1. rhombohedral BaTiO3 (space group No. 160), Fe_Ti center: r2SCAN with HSE06 band edges (remark: this method missed its lab check on levels) zero phonon line (electron capture at charge +1) 2.57 eV, relaxation energy (electron capture at charge +1) 1.10 eV, mean phonon energy (electron capture at charge +1) 67 meV, lower bound on the Huang Rhys factor (electron capture at charge +1) 16.6, classical barrier to nonradiative capture (electron capture at charge +1) 0.49 eV, emission width at 300 K (electron capture at charge +1) 0.69 eV
2. aqueous cleavage of the Ge-Ge bond of Ge(OH)-Ge at a corner of a ten-atom cage cut from germanium and capped with H, as on a (111) face (a cluster model of germanium) by water, extra explicit H2O: 3, medium: pure water, mechanism: associative: B3LYP-D4/C-PCM (remark: this method missed its lab check; ωB97M-V's barriers for Ge and SiGe are far above those from measured etch rates) Gibbs energy rise at 25 °C (between the two points that set ωB97M-V's barrier) 142.4 kJ/mol
3. ordered Hf0.5Zr0.5O2 (space group No. 7), Y_Zr–W_Hf pair, atomically ordered alloy, global-minimum geometry for each charge state q: DFT-r2SCAN (remark: not checked against measurements) relaxation volume (charge 0) 2.6 Å³
4. hydroxylated α-Al2O3(0001), with 15.3 bridging OH per nm², reaction O-H* + Al2Cl6 → O-Al2Cl5* + HCl (first ligand exchange), 1.37 nm² cell: r2SCAN+rVV10 highest occupied level of the slab (before the step, relative to vacuum) -5.57 eV, lowest unoccupied level of the slab (before the step, relative to vacuum) -0.60 eV, change in the cell's outward dipole (at the transition state, from the surface before the step) -1.71 e Å
5. thermal ALD of TiSi2 on Si/Ti-terminated C54-TiSi2(131) (axes a < b < c) from Ti(N(CH3)2)3Cp, then SiHCl3, then H2, doses: 10 Pa for 2 s then 100 Pa for 10 s then 100 Pa for 10 s, with 5 s purges: a mean-field microkinetic model on rev-vdW-DF2 (worse than guessing on published processes) (remark: this model missed its lab check; the precursor already loosens a ligand as it lands; the model has no sink for the precursor's carbon, so any that stays limits growth; some by-products' volatility is assumed; saturation is unsure, as dense layers rebuild the surface; no growth of TiSi2, with solid SiC favoured; that may be false, as this functional puts deposition too far uphill) net Si growth per cycle (100 °C) 0.00 atoms/nm², net Ti growth per cycle (100 °C) 0.00 atoms/nm², net Si growth per cycle (300 °C) 0.024 atoms/nm², net Ti growth per cycle (300 °C) 0.012 atoms/nm²
6. reaction Ru(CH2CHCHCH2)(PhEt)* → Ru(cyclo[C(CH2CH2)CHCHCHCHCH])(CH2CHCHCH2)* + H* on Ru(10-15) precovered with 1.2 PhEt per nm², 1.69 nm² cell, PhEt: ethylbenzene: harmonic transition-state theory on RPBE//rev-vdW-DF2 (remark: an adsorbate's ring lies on the surface, and has nearly left its metal; the barrier may be too high, as the path starts above the reactants' lowest state; may be too fast, as any rise to the separated fragments isn't counted) log10 of the forward rate constant in s⁻¹ (200 °C) -4.2, log10 of the forward rate constant in s⁻¹ (300 °C) -1.4, log10 of the forward rate constant in s⁻¹ (400 °C) 0.5
7. TaBr5* → TaBr4* + Br* over Si-terminated TaSi2(10-12) in the presence of 3.9 N(CH3)2 per nm², supercell area of 1.53 nm²: harmonic transition-state theory on rev-vdW-DF2 (remark: this method missed its lab check on clean surfaces' barriers; the surface itself rearranges; may be too fast, as any rise to the separated fragments isn't counted) log10 of the reaction probability per collision from the gas (300 °C, if the layer doesn't block it) -4.3
8. cubic ZnTe, Ag_i center: DFT-HSE06 (remark: a lower state may be missing; the guest may have taken a host atom's site; spin-orbit coupling matters here, and is left out; less sure for a partly filled d or f shell; this method missed its lab check) transition level above valence band (+1/-1) 2.01 eV, transition level below conduction band (+1/-1) 0.31 eV
9. the aqueous oxidation of the Ge-Si bond of Ge(OH)F2-SiH3 (a cluster model of SiGe) by H2O2, 3 further explicit waters, etchant at 1 mol/L, multistep oxidation: ωB97M-V/C-PCM//B3LYP-D4 (remark: this method missed its lab check; in ωB97M-V/SMD it lies below a neighboring minimum, so is no barrier from that side) Gibbs energy of the second transition state relative to the separated reactants (H transfer, 25 °C) -38.4 kJ/mol
10. elementary step CH3CCH* → CH2CCH* + H* at the Hf/N-terminated (100) surface of HfN: r2SCAN+rVV10//rev-vdW-DF2 (remark: the same calculation in rev-vdW-DF2 missed its lab check) activation barrier from the adsorbed reactant 1.06 eV, energy of the transition state relative to the gas-phase reactant -1.04 eV
11. α-quartz SiO2(0001) slab at a geminal hydroxyl coverage of 9.7 OH/nm², etch step (*O)SiF3 + H(g) → *O• + SiHF3(g) (H• breaking the last Si-O back bond, from the Si side; once the site has reacted with 1 HF), cell area 1.44 nm²: r2SCAN+rVV10 Si-H distance at the transition state (a bond that the reaction forms) 1.46 Å, Si-O distance at the transition state (a bond that the reaction breaks) 2.24 Å
12. amorphous In-Ga oxide (In:Ga = 1:2), O atom (bonded to 2 In and 2 Ga; 3.08 Å from the defect) at interstitial H (charge -1; as H on metal; nearest metals In at 1.7 Å, In at 2.3 Å, Ga at 3.0 Å, In at 3.1 Å and Ga at 3.1 Å): DFT-r2SCAN (remark: not checked against measurements; a learned potential made the glass; usually not the lowest form at this charge; without the cell's charged background, about 0.2 eV higher per unit of positive charge; with the core hole its sign may differ) initial-state O 1s binding-energy shift (relative to its element's mean in the defect-free film) 0.28 eV, initial-state O 1s binding-energy shift (relative to the same atom without the defect) 0.24 eV
13. gaseous LuF, name: lutetium monofluoride: G0W0@ωB97X-D3(BJ)//ωB97X-D3(BJ) (remark: not checked against measurements) binding energy of occupied level 1 (counted from the highest, with levels of like energy grouped) 7.1 eV, binding energy of occupied level 2 (counted from the highest, with levels of like energy grouped) 14.1 eV, binding energy of occupied level 3 (counted from the highest, with levels of like energy grouped) 14.5 eV, binding energy of occupied level 4 (counted from the highest, with levels of like energy grouped) 17.5 eV, binding energy of occupied level 5 (counted from the highest, with levels of like energy grouped) 33.9 eV, binding energy of occupied level 6 (counted from the highest, with levels of like energy grouped) 37.5 eV
14. pristine Co(0001), intact adsorbed thiophene, adsorbed at an areal density of 1.19/nm²: r2SCAN on r2SCAN+rVV10 geometries (remark: at best metastable, as a reacted form is lower) work function with the adsorbate 3.84 eV
15. 4H-SiC (space group No. 186), F_i–Sc_Si pair, 4H polytype, charge -2, on the Si site with 4 C at 1.88 to 1.89 Å, atom: C with 3 Si at 1.77 to 1.87 Å, 1 Sc at 2.15 Å and 1 F at 2.25 Å, 2.1 Å from the defect: DFT-r2SCAN Bader charge of C (ground state) -2.59 e, change in the Bader charge of C (from the perfect crystal) 0.14 e
16. excess bromine atom in a-Ta36Si14N50, average over simulation cells, zero-point energy not included: RPBE on rescaled r2SCAN geometries (remark: not checked against measurements; one hop may have a higher saddle; an unconverged hop may be higher; leaves out a cell with no converged saddle; for H in metallic glasses such barriers are mostly above the measured ones; a learned potential made the glass) activation energy of permeation (per atom, from Br2 gas) 4.34 eV
17. RuTi (space group No. 221), vacancy-mediated migration of Ta, starting from Ta_Ru + V_Ru, lowest-energy pair with Ta moved to the Ti site: RPBE on r2SCAN geometries (remark: not checked against measurements; the host rearranges differently round the pair and the lone vacancy) solute-vacancy binding energy (positive if they attract) -0.26 eV
18. amorphous In-Ga-Zn oxide (In:Ga:Zn = 2:1:3), O atom (neighbours Zn at 2.00 Å (which has 4 O), In at 2.12 Å (5 O), In at 2.20 Å (4 O), Zn at 2.27 Å (5 O); 2.88 Å from the defect) at an O vacancy (charge 0; the missing O was bonded to 3 In and 1 Zn; nearest metals Zn at 1.9 Å, In at 1.9 Å, In at 2.1 Å, In at 2.3 Å and Ga at 3.3 Å): HSE06 on r2SCAN geometries (remark: such values missed their lab check; a learned potential made the glass; the sign means little, as η is near 1) quadrupole coupling C_Q of ¹⁷O -3.11 MHz, field-gradient asymmetry η 0.92
19. monoclinic ZrO2, H_O center, threefold-coordinated O site, -1 charge state, free-carrier scattering neglected, defect concentration 1×10²⁰ cm⁻³: PBEsol (partly with r2SCAN force constants) + T-matrix and Boltzmann transport (remark: the same calculation in r2SCAN missed its lab check on dopants that give free carriers; the defect's scattering is probably a little low; the change in the bonds probably reaches beyond the atoms calculated; the host's anharmonic force constants fit less well than usual; rough, as an atom is too loosely held to be harmonic; sensitive to a small gap between the defect's levels) mean phonon-defect scattering rate from the force-constant change alone (1.5 THz) 3.2 ns⁻¹, mean phonon-defect scattering rate from the force-constant change alone (2 THz) 17 ns⁻¹, mean phonon-defect scattering rate from the force-constant change alone (3 THz) 59 ns⁻¹, mean phonon-defect scattering rate from the force-constant change alone (4 THz) 100 ns⁻¹, mean phonon-defect scattering rate from the force-constant change alone (6 THz) 110 ns⁻¹, mean phonon-defect scattering rate from the force-constant change alone (8 THz) 110 ns⁻¹
20. interstitial H near the Ge(001)/HfO2 interface, 1.2 Å into the Ge from interface 2, the lower (001) face of Ge against HfO2, bonded to 1 O at charge +1, bonded to 1 O at charge -1: TASK (remark: one site in one model; a metastable level in HSE06; includes a wider rearrangement of the stack; its depth differs with its charge; the same calculation in HSE06 missed its lab check) transition level above valence band of Ge (+1/0) 0.56 eV
21. a-InGaZnO (In:Ga:Zn = 1:3:6), O atom (neighbours Ga at 1.84 Å (which has 4 O), Zn at 1.94 Å (4 O), Zn at 1.98 Å (3 O), Zn at 2.30 Å (4 O); 2.55 Å from the defect) at interstitial H (charge -1; as H on metal; nearest metals Zn at 1.7 Å, Zn at 1.7 Å, Ga at 2.9 Å, Zn at 3.1 Å and Ga at 3.4 Å): r2SCAN ΔSCF (remark: not checked against measurements; a learned potential made the glass; usually not the lowest form at this charge; without the cell's charged background, about 0.2 eV higher per unit of positive charge) core-level O 1s binding-energy shift (relative to its element's mean in the defect-free film) -0.02 eV
22. a-InGaZnO (In:Ga:Zn = 5:1:6), O atom (bonded to 2 In and 2 Zn; 3.99 Å from the defect) at interstitial H (charge +1; as a hydroxyl; nearest metals Ga at 2.6 Å, In at 2.7 Å, In at 2.8 Å, In at 2.9 Å and Zn at 3.3 Å): DFT-r2SCAN (remark: such values missed their lab check; a learned potential made the glass) quadrupole coupling C_Q of ¹⁷O -1.99 MHz, field-gradient asymmetry η 0.77
23. hydroxylated wurtzite ZnO(0001) with 5.6×10¹⁴ cm⁻² bridging OH groups, reaction O-InCl2* + H2O → O-InCl(OH)* + HCl (co-reactant's ligand exchange; following O-H* + InCl3 → O-InCl2* + HCl; the grafted In is bonded to one O and one OH of the surface), 1.08 nm² supercell: RPBE//r2SCAN+rVV10 (remark: not checked against measurements; the polar slab has an unscreened field) adsorption energy before reaction (negative if bound) -0.78 eV, reaction energy (from the separated reactants to the separated products) 0.73 eV, reaction energy (from the separated reactants to the separated products, at the best site found) 0.64 eV
24. gaseous GeCl2(NH2)2, name: diaminodichlorogermane: G0W0@ωB97X-D3(BJ)//ωB97X-D3(BJ) binding energy of occupied level 1 (counted from the highest, with levels of like energy grouped) 10.8 eV, binding energy of occupied level 2 (counted from the highest, with levels of like energy grouped) 11.6 eV, binding energy of occupied level 3 (counted from the highest, with levels of like energy grouped) 12.0 eV, binding energy of occupied level 4 (counted from the highest, with levels of like energy grouped) 12.2 eV, binding energy of occupied level 5 (counted from the highest, with levels of like energy grouped) 12.3 eV, binding energy of occupied level 6 (counted from the highest, with levels of like energy grouped) 13.7 eV
25. InP (space group No. 216), N_P at the In core of the 30° Shockley partial dislocation, Burgers vector 1/6⟨112⟩, line along ⟨110⟩, glide plane (111), core structure: glide set, with its core atoms paired along the line, one defect per 16.7 Å of line: DFT-r2SCAN distance from N to its nearest atom (in the bulk, charge 0) 2.25 Å, Löwdin charge of N (in the bulk, charge 0) -0.81 e, relaxation volume (in the bulk, charge 0) -25.2 Å³
26. bare AlN(10-10), band of the antisymmetric N-C stretch of CH3 bonded to N (mixed with the rock of CH3 bonded to N; the 2nd highest in wavenumber of 3 such; one mode per cell) at the reacting site after the step Hf(NMe2)4 → Hf(NMe2)3* + NMe2*, 0.9 nm² cell: r2SCAN+rVV10 (remark: not checked against measurements; the product may have lower forms) infrared intensity (per cell, field normal to the surface) 0.4 km/mol
27. gaseous Al(SiH3)Cl2, name: dichloro(silyl)aluminium: binary-encounter-Bethe (BEB) theory on G0W0 levels//ωB97X-D3(BJ) (remark: not checked against measurements) total electron-impact ionization cross section at 100 eV 13.2 Å², total electron-impact ionization cross section at 200 eV 9.88 Å², total electron-impact ionization cross section at 500 eV 5.51 Å², total electron-impact ionization cross section at 1000 eV 3.27 Å²
28. stibnite Sb2S3, Ca_Sb center, Wyckoff position 4c, coordinated by 6 S at an average distance of 2.84 Å: r2SCAN+rVV10 with HSE06 band edges (remark: a lower state may be missing; this method missed its lab check) transition level above valence band (+1/-1) 0.48 eV, transition level below conduction band (+1/-1) 1.34 eV
29. gaseous Cr(CO)4(CNMe)⁺, quartet, cation of: tetracarbonyl(methyl isocyanide)chromium: ωB97M-V//ωB97X-D3(BJ) (remark: a ground state's spin is unsure) electronic energy of the doublet relative to the quartet 0.07 eV
30. Al (space group No. 225), random distribution of W on the Al sublattice, defect-to-lattice-site ratio 5.8:100, frozen ions, orientationally averaged: LDA + Kubo-Greenwood on PBEsol geometries residual resistivity 42.3 μΩ cm, residual resistivity per defect concentration 7.3 μΩ cm per % of sites
31. gaseous Sn(N(CH3)2)3(SiH3): ωB97X-D3(BJ) dipole moment 0.62 D
32. aqueous cleavage of the Si-O bond of Si(CH3)(OH)2-OSiH3 (a cluster model of a low-k organosilicate) by water (helped by F⁻), 3 additional explicit H₂O, etchant at 1 mol L⁻¹, associative reaction path: PBE0-D3(BJ)/SMD//B3LYP-D4 (remark: this method missed its lab check) Gibbs energy barrier at 25 °C (largest rise from the reactants or any minimum reached first) 87.4 kJ/mol, log10 of the Eyring rate per bond in s⁻¹ (25 °C, 1 mol/L of etchant) -2.5